Computed values

LAK on r²SCAN geometries predicts that a Zn atom (bonded to 5 O; 3.78 Å from the defect) at interstitial H (charge -1; as H on metal; nearest metals In at 1.8 Å, In at 2.0 Å, Ga at 3.0 Å, Ga at 3.0 Å and In at 3.1 Å) in amorphous InGaZnO4 (remark: such values missed their lab check; a learned potential made the glass; usually not the lowest form at this charge; includes a lasting rearrangement of the glass) has a nuclear quadrupole coupling constant C_Q of ⁶⁷Zn of -20.7 MHz.